At the r2SCAN+rVV10 level, rhombohedral ordered In0.5Ga0.5S (No. 160) shows a mean atomic volume of 23.9 Å^3/atom.
At the HSE06+D3 level, Pb2CdW6S14Cl14 (R-3) shows a ΔEf of -0.76 eV atom⁻¹.
At the r2SCAN meta-GGA level, orthorhombic SrV2O4 (No. 59) shows a max. atomic moment of 1.41 μ_B, a saturation magnetic polarisation Js of 0.00 T and an E(lowest non-FM order) − E(FM) of -57 meV per magnetic atom.
According to PET-OMat corrected by r2SCAN, by classical dynamics, triclinic Sc2Nb2F13 (No. 2) (element: F, temperature: 800, vacancies: 0) (remark: from simulated cells that differ widely) has a log₁₀ F tracer diffusivity (or upper bound) in the defect-free crystal at 800 K from MD with a DFT-corrected potential of -6.25 cm²/s and an Arrhenius barrier E_act for F diffusion in the ideal crystal, by MD with a DFT-corrected force field of 0.34 eV.
At the HSE06 hybrid DFT level, triclinic In8Ga24O47Te (No. 1) shows a calculated energy gap including spin-orbit interaction of 2.11 eV, a density of 6.14 g/cc and an energy above the convex hull of competing phases of 58 meV per atom.
At the r2SCAN meta-GGA level, tetragonal Na2Si2O5 (No. 108) shows a compression modulus of 40 GPa.
At the HSE06 hybrid DFT level, tetragonal Ce4AlSi3O16 (No. 115) shows a calculated band gap of 0.00 eV.
According to r2SCAN+rVV10, the (110) surface of BeP2O6 (C2/m) has a γ_surf of 0.38 J m⁻².
According to r2SCAN meta-GGA, monoclinic TiSi2N4 (No. 11) has a shear modulus μ of 64 GPa and a Young's modulus E of 172 GPa.
According to r2SCAN+rVV10, NaGaO2 (R-3m) has a density of 5.12 g/cc, an energy above the convex hull of competing phases of -115 meV per atom and an E_coh of 4.57 eV atom⁻¹. In experiments on NaGaO2 (β-NaFeO2 type, Pna21), the density is 3.91 g/cm³.
According to r2SCAN meta-GGA, the (001) surface of Ta3Zn (P4/nmm) (remark: on (001), O next to Zn, H to Ta and Zn) has a ΔE‡_diss from H2O(g) (r²SCAN) of 0.22 eV, an energy barrier for H2O dissociation from the molecularly adsorbed state (r²SCAN) of 0.74 eV and a r2SCAN transition-state energy for H2O dissociation of 0.22 eV.
At the HSE06 hybrid DFT level, orthorhombic Rh5CuIn4Ga2 (No. 59) shows a calculated band gap of 0.00 eV.
At the r2SCAN meta-GGA level, triclinic AgIn5Hf2(BO3)8 (No. 2) shows a mean atomic volume of 10.7 Å^3/atom.
At the DD-r2SCANH with spin-orbit coupling level, 3R-MoSeS (No. 160) shows an excess of the smallest direct bandgap over the fundamental bandgap at the DD-r2SCANH level of 0.61 eV.
According to r2SCAN+rVV10, the (10-2) face of monoclinic (H3O)UO2(HSeO3)(SeO4) (No. 14) has an electron affinity Eea calculated with a semilocal XC functional of 5.03 eV and a semilocal ionization energy of 7.84 eV.
According to r2SCAN meta-GGA, Zr3Re2Si3C (P63/mcm) has a density of 9.20 g/cc, an energy above the convex hull of competing phases of 108 meV per atom, an E_coh of 6.68 eV atom⁻¹ and an electronic DOS g(EF) of 0.42 per eV per atom.
According to r2SCAN meta-GGA, tetragonal CrTi4N5 (No. 139) has a mean atomic volume of 9.4 Å^3/atom.
According to HSE06 hybrid DFT, MgZnGa2Al2Te2Se6 (P2) has a calculated band gap of 2.40 eV.
According to r2SCAN meta-GGA, orthorhombic BaAl4 (No. 74) has a shear modulus μ of 31 GPa and a Young's modulus E of 76 GPa.
At the r2SCAN meta-GGA level, the (210) face of orthorhombic NaLaTi2O6 (No. 31) shows a γ_surf of 1.13 J m⁻².
At the r2SCAN+rVV10 level, monoclinic ordered Hg0.25Zn0.75Te (No. 6) shows a ΔEf of -0.42 eV atom⁻¹.
According to r2SCAN+D4, the (10-3) face of monoclinic SbSeBr (No. 11) has a γ_surf of 0.17 J m⁻².
According to r2SCAN meta-GGA, monoclinic Li2Mg3Ge2Se8 (No. 7) has a mean atomic volume of 25.3 Å^3/atom.
According to r2SCAN+U, monoclinic Ca8Ni15SiO24(O2)8 (No. 6) (remark: the magnetic order is undecided) has a saturation magnetic polarisation Js of 0.03 T and an E(lowest non-FM order) − E(FM) of -3 meV per magnetic atom.